ZrTiSe3Te (Pm), neutral Te-on-Se antisite (site 4 of 6), 24-atom cell by rev-vdW-DF2 => N(E) within ~0.4 eV of E$_{F}$ 0.350 states/eV per atom
Al1 Mo1 Ti1 W1 (No. 216), neutral aluminum vacancy, 32-atom host supercell by optB86b-vdW => N(E) within ~0.4 eV of E$_{F}$ 0.728 states/eV per atom
OsRuAl4 (Pmc21) by LDA => N(E) within ~0.4 eV of E$_{F}$ 0.391 states/eV per atom
MgZr2In (P4/mmm), Ga substituting for In, 1 in 8 by r2SCAN+SOC => N(E) within ~0.4 eV of E$_{F}$ 0.774 states/eV per atom
TiRh2Ni (P4/mmm), Pd substituting for Ni, 1 in 8 by r2SCAN+rVV10 => N(E) within ~0.4 eV of E$_{F}$ 0.823 states/eV per atom
L12 TiRh$_{3}$, substitutional zirconium impurity at the titanium site, 25% Zr substitution by r2SCAN+SOC => N(E) within ~0.4 eV of E$_{F}$ 0.854 states/eV per atom
sodium nitride (No. 221), substitutional carbon impurity at the nitrogen site, 1 in every 8 substituted by r²SCAN => N(E) within ~0.4 eV of E$_{F}$ 0.598 states/eV per atom
Pt1 Rh2 V1 (No. 40), neutral rhodium vacancy (next to 4 Pt, 4 Rh and 4 V), 32-atom host supercell by r2SCAN+SOC => N(E) within ~0.4 eV of E$_{F}$ 0.795 states/eV per atom